According to r2SCAN+rVV10, BaSrSeS [R3m] has a hull distance of 29 meV/atom, a crystal binding energy relative to isolated atoms of 4.90 eV atom⁻¹ and a volumetric mass density of 4.43 g/cm^3.
At the DFT (r2SCAN) level, Sr8Al3 [P-1] shows a total magnetic moment per atom of 0.00 μB/atom.
At the r2SCAN+rVV10 level, rutile-type calcium bromide shows an electron DOS effective mass of 0.86 m₀, a Nc at 300 K of 2e+19 per cm³, an energy separation to the next conduction band of 0.26 eV, a hole effective mass of 1.7 m₀, a density of states effective mass of holes of 1.7 m₀ and an effective density of states for holes at T = 300 K of 5.5e+19 per cm³.
At the DFT (r2SCAN) level, Y3Fe [Pnma] shows a zz component of the Fe electric-field-gradient tensor in its principal axis system of -2.33 ×10²¹ V/m² and a ηQ(Fe) of 0.55.
According to r2SCAN+rVV10, K3BiBr6 [P2_1/c] has an average Bader volume of K of 22.1 Å3, an average Bader volume of Bi of 21.7 Å3 and an average Bader volume of Br of 43.8 Å3.
At the DFT (r2SCAN) level, BiIrS2 [R-3m] shows an unscreened Drude plasma frequency ħω_p of 4.64 eV, a smallest principal value of unscreened ħω_p of 0.49 eV, a lowest volume plasmon energy Ep of 20.06 eV, a solar absorptivity of the opaque material of 51 %, a luminous transmittance of a 10 nm thick film of 32 % and a width of the energy range where the principal components of Re ε differ in sign of 0.95 eV.
At the DFT (r2SCAN) level, LaNiPdZn [R3m] shows a Fermi-level density of states of 0.49 per eV per atom.
At the DFT (r2SCAN) level, V2Cr4Ge3C3 [C2/c] shows a PDOS(EF) of vanadium 3d orbitals per eV per atom of V of 1.44, a PDOS(EF) of chromium 3d orbitals per eV per atom of Cr of 1.27, a PDOS(EF) of germanium 4s orbitals per eV per atom of Ge of 0.024, a PDOS(EF) of germanium 4p orbitals per eV per atom of Ge of 0.16 and a PDOS(EF) of carbon 2p orbitals per eV per atom of C of 0.075.
At the DFT (r2SCAN) level, CaCuAl6 [P4/mmm] shows an average Bader volume of Ca of 14.6 Å3, an average Bader volume of Cu of 27.6 Å3 and an average Bader volume of Al of 17.9 Å3.
At the r2SCAN+rVV10 level, NaBi2USe6 [R3] shows an in-plane (ab) electron effective mass of 6.5 m₀ and an electron effective mass me* along the c direction of 6.5 m₀.
At the hybrid DFT (HSE06) level, TlNbF6 [R-3] shows a computed E_gap of 5.32 eV.
At the DFT (r2SCAN) level, Y12Co6Sn [Im-3] shows a V/N of 24.2 Å3/atom.
At the DFT (r2SCAN) level, ZrRhCu2 [I-4m2] shows a lightness (L*) of 80, an a* value of -2, a b* (CIELAB color) of 2 and a CIELAB chroma C* of 3.
At the r2SCAN shifted to the HSE06 gap level, KPbGaF6 [P312] shows a refractive index in the long-wavelength limit of 1.51, a high-frequency dielectric constant of 2.28, an index of refraction at 589 nm of 1.53, a long-wavelength Δn of 0.039, an optical anisotropy Δn (589 nm) of 0.040 and a Vd of 46.
According to DFT (r2SCAN), La2TiZnAs2O2 [P-4m2] has a highest spin moment in any atom-centred sphere of 0.70 Bohr magnetons.
At the DFT (r2SCAN) level, Zr4AuC2P [P-6m2] shows a real part of the dielectric function at 633 nm of 3.6 and an ε″(633 nm) of 6.6.
According to r2SCAN+rVV10, C12H12N2OS [P2_1] has an average Bader volume of C of 9.5 Å3, an average Bader volume of H of 6.1 Å3, an average Bader volume of O of 13.3 Å3, an average Bader volume of N of 14.3 Å3 and an average Bader volume of S of 34.1 Å3.
At the DFT (r2SCAN) level, CaPdAl [Imma] shows a shortest Pd–Al distance of 2.71 Å and a shortest Ca–Pd distance of 3.09 Å.
At the DFT (r2SCAN) level, La3PdGa5O14 [P321] shows an average La Bader charge of 2.24 e, an average Pd Bader charge of 1.52 e, an average Ga Bader charge of 1.92 e and an average O Bader charge of -1.27 e.
At the DFT (r2SCAN) level, Nb3Mn8Ga [R3m] (remark: metallic, and in good metals electrons carry most of the heat) shows a ratio of bulk to shear moduli (K/G) of 1.12, a longitudinal wave velocity of 5.01 km s⁻¹, a transverse elastic wave velocity vt of 3.20 km s⁻¹, a mean sound velocity vm of 3.52 km s⁻¹, a T_Debye of 432 K and a κph,min of 1.1 W/(m·K).
At the r2SCAN+U shifted to the HSE06 gap level, AgNi2IO6 [R3] shows a refractive index in the long-wavelength limit of 2.15, a high-frequency dielectric constant of 4.61, an index of refraction at 589 nm of 2.28, a long-wavelength Δn of 0.007, an optical anisotropy Δn (589 nm) of 0.008 and a direct optical absorption onset E_onset at 1 μm⁻¹ of 2.44 eV.
At the DFT (r2SCAN) level, Co3Pt [I4/mmm] shows a V/N of 12.1 Å3/atom.
At the r2SCAN+rVV10 level, RbS2 [I-42d] shows an effective hole mass parallel to the ab plane of 19 m₀ and a m*h,∥c of 2.4 m₀.
At the DFT (r2SCAN) level, CuZnW2O8 [P1] shows a 24 component of the elastic stiffness tensor in Voigt notation of -9.0 GPa, a 25 component of the elastic stiffness tensor in Voigt notation of -23.8 GPa, a 26 component of the elastic stiffness tensor in Voigt notation of -30.1 GPa, a 34 component of the elastic stiffness tensor in Voigt notation of -26.3 GPa, a 35 component of the elastic stiffness tensor in Voigt notation of -32.9 GPa and a 36 component of the elastic stiffness tensor in Voigt notation of -18.3 GPa.